Compound, Space group, Functional, Remark, "E_mix (ref. KAu2 and NaAu2, both P63/mmc) [meV/atom]"
ordered K0.75Na0.25Au2, P3m1, PBE+D3, doubtful: it includes the strain energy of another functional's geometry, 6.368